Computed values

ZnAuCs₂O [P2₁/m], Au-197 Moessbauer spectrometry by r²SCAN+rVV10 => quadrupole splitting (Au) -3.99 mm/s, field gradient Vzz (Au) -34.3 ×10²¹ V/m², field gradient's asymmetry (Au) 0.78
IrCoFeNb [Pmmm] by r²SCAN+SOC => magnetic anisotropy constant 0.48 MJ/m³, magnetic anisotropy energy 0.081 meV per magnetic atom, magnetic anisotropy field 2.0 T, magnetic hardness parameter 1.30, bound on the energy product 72 kJ/m³
hexagonal GeSb₂Te₄ [R3̄m], germanium vacancy hopping, ion charge: 2, path: the easiest by HSE06 on a learned potential's paths => migration barrier 1.57 eV
InBa₃B₉O₁₈ [P6₃/m], electrons as charge carriers by r²SCAN+SOC => Seebeck coefficient at 900 K (doping 1e+21 per cm³) -32 μV/K